Calculations on the aqueous equilibrium [Pb(H2O)6]²⁺ + C2H4O7P2⁴⁻ ⇌ [Pb(C2H4O7P2)(H2O)]²⁻ + 5 H2O (ligand, in any protonation state: 1-hydroxyethane-1,1-diphosphonate) with r2SCAN-D4/SMD//B3LYP-D4 with 12 explicit outer waters (remark: the same calculation in ωB97M-V/SMD missed its lab check; the method's mean absolute error on like measurements is 1.9 log units) yield a decadic logarithm of the complexation constant at 25 °C of 17.9. Calculations on the aqueous-phase conversion of [TiF5(H2O)]²⁻ to [TiF6]³⁻ by uptake of F⁻ and loss of H2O with r2SCAN-D4/SMD//B3LYP-D4 with 12 explicit outer waters (remark: the same calculation in ωB97M-V/SMD missed its lab check; the method's mean absolute error on like measurements is 1.9 log units) yield a decadic logarithm of the complexation constant at 25 °C of -1.7. Calculations on the displacement of 2 H2O from [Sn(H2O)5]²⁺(aq) by C3H3N2⁻(aq) to form [Sn(C3H4N2)(OH)(H2O)2]⁺(aq) (ligand, in any protonation state: pyrazole) with ωB97M-V/SMD//B3LYP-D4 with 12 explicit outer waters plus a DLPNO-CCSD(T) correction found without them (remark: the same calculation in ωB97M-V/SMD missed its lab check; the method's mean absolute error on like measurements is 2.3 log units) yield a decadic logarithm of the complexation constant at 25 °C of 13.3. With r2SCAN-D4/SMD//B3LYP-D4 with no outer waters, we obtain for the aqueous equilibrium [BiCl3(H2O)3] + Cl⁻ ⇌ [BiCl4(H2O)2]⁻ + H2O (remark: the same calculation in ωB97M-V/SMD missed its lab check; the method's mean absolute error on like measurements is 8.8 log units) a decadic logarithm of the complexation constant at 25 °C of 8.0. With r2SCAN-D4/SMD//B3LYP-D4 with 12 explicit outer waters, we obtain for the aqueous equilibrium [Fe(CN)4(H2O)2]²⁻ + CN⁻ ⇌ [Fe(CN)5(H2O)]³⁻ + H2O (ligand, in any protonation state: cyanide) (remark: the same calculation in ωB97M-V/SMD missed its lab check; the method's mean absolute error on like measurements is 1.9 log units; a species may have a lower form) a decadic logarithm of the complexation constant at 25 °C of 10.9. With r2SCAN-D4/SMD//B3LYP-D4 with no outer waters, we obtain for the aqueous equilibrium [Cu(H2O)6]²⁺ + C6H4O2²⁻ ⇌ [Cu(C6H4O2)(H2O)2] + 4 H2O (ligand, in any protonation state: catecholate) (remark: the same calculation in ωB97M-V/SMD missed its lab check; the method's mean absolute error on like measurements is 8.8 log units; a ligand is largely a radical, so the oxidation state is only formal) a decadic logarithm of the complexation constant at 25 °C of 30.9. With ωB97M-V/C-PCM//B3LYP-D4 with no outer waters, we obtain for the aqueous-phase ligand substitution step [Zn(H2O)6]²⁺ + C7H6N2 ⇄ [Zn(C7H6N2)(H2O)5]²⁺ + H2O (ligand, in any protonation state: benzimidazole) (remark: the same calculation in ωB97M-V/SMD missed its lab check) a decadic logarithm of the complexation constant at 25 °C of 2.7. Calculations on the conversion of [Ca(H2O)9]²⁺ to [Ca(NH2OH)(H2O)7]²⁺ in water with uptake of one NH2OH and loss of 2 H2O (ligand, in any protonation state: hydroxylamine) with LC-ωPBE-D3(BJ)/SMD//B3LYP-D4 with no outer waters (remark: the same calculation in ωB97M-V/SMD missed its lab check; the method's mean absolute error on like measurements is 8.8 log units) yield a decadic logarithm of the complexation constant at 25 °C of 2.1. Calculations on the aqueous equilibrium [Al(H2O)6]³⁺ + C2H6O2 ⇌ [Al(C2H6O2)(H2O)5]³⁺ + H2O (ligand, in any protonation state: ethylene glycol) with r2SCAN-D4/SMD//B3LYP-D4 with 12 explicit outer waters (remark: the same calculation in ωB97M-V/SMD missed its lab check; the method's mean absolute error on like measurements is 1.9 log units) yield a decadic logarithm of the complexation constant at 25 °C of -1.7. With ωB97M-V/C-PCM//B3LYP-D4 with no outer waters, we obtain for the reaction [Ni(H2O)6]²⁺ + C5H7NO4²⁻ ⇌ [Ni(C5H7NO4)(H2O)3] + 3 H2O in aqueous solution (ligand, in any protonation state: L-glutamate) (remark: the same calculation in ωB97M-V/SMD missed its lab check) a decadic logarithm of the complexation constant at 25 °C of 29.5. Calculations on the aqueous-phase ligand substitution step [Cu(H2O)6]²⁺ + N2H4 ⇄ [Cu(N2H4)(H2O)5]²⁺ + H2O (ligand, in any protonation state: hydrazine) with ωB97M-V/SMD//B3LYP-D4 with 12 explicit outer waters (remark: this method missed its lab check; the method's mean absolute error on like measurements is 1.8 log units) yield a decadic logarithm of the complexation constant at 25 °C of 5.1 and a standard free energy of reaction (ΔG°_r, 25 °C) of -29.0 kJ/mol. Calculations on the displacement of 2 H2O from [Cu(H2O)6]²⁺(aq) by C3H6NO2⁻(aq) to form [Cu(C3H6NO2)(H2O)4]⁺(aq) (ligand, in any protonation state: L-alaninate) with r2SCAN-D4/SMD//B3LYP-D4 with no outer waters (remark: the same calculation in ωB97M-V/SMD missed its lab check; the method's mean absolute error on like measurements is 8.8 log units) yield a decadic logarithm of the complexation constant at 25 °C of 20.8. Calculations on the reaction [Ni(H2O)6]²⁺ + C3H2O4²⁻ ⇌ [Ni(C3H2O4)(H2O)4] + 2 H2O in aqueous solution (ligand, in any protonation state: malonate) with PBE0-D3(BJ)/SMD//B3LYP-D4 with 12 explicit outer waters (remark: the same calculation in ωB97M-V/SMD missed its lab check; the method's mean absolute error on like measurements is 2.2 log units) yield a decadic logarithm of the complexation constant at 25 °C of 7.7. With r2SCAN-D4/SMD//B3LYP-D4 with no outer waters, we obtain for the solution-phase equilibrium C4H4O5²⁻ + [Ni(H2O)6]²⁺ ⇌ [Ni(C4H4O5)(H2O)5]⁰ + H2O (solvent: water) (ligand, in any protonation state: L-malate) (remark: the same calculation in ωB97M-V/SMD missed its lab check; the method's mean absolute error on like measurements is 8.8 log units) a decadic logarithm of the complexation constant at 25 °C of 13.7. Calculations on the aqueous equilibrium [Co(H2O)6]²⁺ + NO3⁻ ⇌ [Co(NO3)(H2O)5]⁺ + H2O (ligand, in any protonation state: nitrate) with ωB97M-V/C-PCM//B3LYP-D4 with no outer waters (remark: the same calculation in ωB97M-V/SMD missed its lab check) yield a decadic logarithm of the complexation constant at 25 °C of 3.8. With LC-ωPBE-D3(BJ)/SMD//B3LYP-D4 with no outer waters, we obtain for the aqueous equilibrium [Bi(H2O)8]³⁺ + C3H4N2 ⇌ [Bi(C3H4N2)(H2O)7]³⁺ + H2O (ligand, in any protonation state: imidazole) (remark: the same calculation in ωB97M-V/SMD missed its lab check; the method's mean absolute error on like measurements is 8.8 log units) a decadic logarithm of the complexation constant at 25 °C of 4.6. Calculations on the reaction [Fe(H2O)6]²⁺ + C6H4O2²⁻ ⇌ [Fe(C6H4O2)(H2O)4] + 2 H2O in aqueous solution (ligand, in any protonation state: catecholate) with LC-ωPBE-D3(BJ)/SMD//B3LYP-D4 with no outer waters (remark: the same calculation in ωB97M-V/SMD missed its lab check; the method's mean absolute error on like measurements is 8.8 log units) yield a decadic logarithm of the complexation constant at 25 °C of 24.8. With r2SCAN-D4/SMD//B3LYP-D4 with 12 explicit outer waters, we obtain for Cl⁻ coordination to aqueous [SnCl4(H2O)2] forming [SnCl5(H2O)]⁻ with loss of H2O (remark: the same calculation in ωB97M-V/SMD missed its lab check; the method's mean absolute error on like measurements is 1.9 log units) a decadic logarithm of the complexation constant at 25 °C of -5.1. With ωB97M-V/C-PCM//B3LYP-D4 with no outer waters, we obtain for the solution equilibrium [Ru(H2O)6]^3+ + C5H8NO2^- <=> [Ru(C5H8NO2)(H2O)4]^2+ + 2 H2O with water as the solvent (ligand, in any protonation state: L-prolinate) (remark: the same calculation in ωB97M-V/SMD missed its lab check) a decadic logarithm of the complexation constant at 25 °C of 39.5. Calculations on the reaction [Cu(H2O)6]²⁺ + C2O4²⁻ ⇌ [Cu(C2O4)(H2O)4] + 2 H2O in aqueous solution (ligand, in any protonation state: oxalate) with PBE0-D3(BJ)/SMD//B3LYP-D4 with 12 explicit outer waters (remark: the same calculation in ωB97M-V/SMD missed its lab check; the method's mean absolute error on like measurements is 2.2 log units) yield a decadic logarithm of the complexation constant at 25 °C of 11.2. Calculations on the aqueous-phase complex formation step [CeF3(H2O)5]⁺ + F⁻ ⇄ [CeF4(H2O)4] + H2O with PBE0-D3(BJ)/SMD//B3LYP-D4 with no outer waters (remark: the same calculation in ωB97M-V/SMD missed its lab check; the method's mean absolute error on like measurements is 8.8 log units) yield a decadic logarithm of the complexation constant at 25 °C of 18.3. Calculations on the aqueous equilibrium [Sr(H2O)9]²⁺ + HPO4²⁻ ⇌ [Sr(HPO4)(H2O)7] + 2 H2O (ligand, in any protonation state: phosphate) with r2SCAN-D4/SMD//B3LYP-D4 with no outer waters (remark: the same calculation in ωB97M-V/SMD missed its lab check; the method's mean absolute error on like measurements is 8.8 log units) yield a decadic logarithm of the complexation constant at 25 °C of 9.1. Calculations on the aqueous equilibrium [Cd(NH2OH)(H2O)5]²⁺ + NH2OH ⇌ [Cd(NH2OH)2(H2O)5]²⁺ (ligand, in any protonation state: hydroxylamine) with ωB97M-V/SMD//B3LYP-D4 with 12 explicit outer waters (remark: this method missed its lab check; the method's mean absolute error on like measurements is 1.8 log units) yield a decadic logarithm of the complexation constant at 25 °C of 0.8 and a standard free energy of reaction (ΔG°_r, 25 °C) of -4.8 kJ/mol. With PBE0-D3(BJ)/SMD//B3LYP-D4 with no outer waters, we obtain for the aqueous equilibrium [Fe(C3H2O4)(H2O)4]⁺ + C3H2O4²⁻ ⇌ [Fe(C3H2O4)2(H2O)2]⁻ + 2 H2O (ligand, in any protonation state: malonate) (remark: the same calculation in ωB97M-V/SMD missed its lab check; the method's mean absolute error on like measurements is 8.8 log units) a decadic logarithm of the complexation constant at 25 °C of 19.6.